Simulation summary

[GGA-PBEsol] Tl6MoO12 (R-3): me* = 0.17 mₑ